Computed values

Formula, System, Functional, Remark, Result
Si(100)(2×1) saturated with one OH/H pair per dimer (all OH on one side of the row), "reaction O-H* + MoCl5 → O-MoCl4* + HCl at a full inhibitor layer of (dimethylamino)trimethylsilane (bound by SiMe3(NMe2) + H* → SiC3H9* + C2H7N; 3.4 per nm²), less one molecule per cell,, surface cell area 1.18 nm²", optB88-vdW//r2SCAN+rVV10, not checked against measurements, "final-state energy with products adsorbed, relative to reactants at infinite separation -1.12 eV; reaction energy from the separated reactants to the separated products -0.79 eV"
clean (10-10) surface of ruthenium, "reaction Ru(EtCp)2 → Ru(EtCp)* + EtCp* (Ru(EtCp)2 = bis(ethylcyclopentadienyl)ruthenium), surface cell area 0.92 nm²", RPBE//r2SCAN+rVV10, not checked against measurements; its electronic state is in doubt; r2SCAN+rVV10's magnetism here may be an artefact, "reaction energy from the separated reactants to the adsorbed products, with the surface annealed -0.43 eV"
"amorphous SiO2 with a methylated surface, used as a model of SiOCH, having 2.8 Si-CH3 and 1.4 OH per square nanometer", "reaction O-H* + SiH(NMe2)3 → O-SiH(NMe2)2* + HNMe2 (SiH(NMe2)3 = tris(dimethylamino)silane), surface cell area 1.45 nm²", rev-vdW-DF2//r2SCAN+rVV10, not checked against measurements; one patch of a glass that a learned potential made; the slab may have a lower form, "final-state energy with products adsorbed, relative to reactants at infinite separation -1.27 eV; product desorption energy 0.33 eV"
bare TiN(100) slab, "reaction [C6H13S]* + Mo(CO)6 → [C6H13S]Mo(CO)5* + CO at a full inhibitor layer of hexanethiol (bound by HexSH → C6H13S* + ½ H2; 5.6 per nm²), less one molecule per cell,, surface cell area 1.78 nm²", rev-vdW-DF2//r2SCAN+rVV10, not checked against measurements; other bonds change too, "final-state energy with products adsorbed, relative to reactants at infinite separation 2.47 eV; reaction energy from the separated reactants to the separated products 2.00 eV"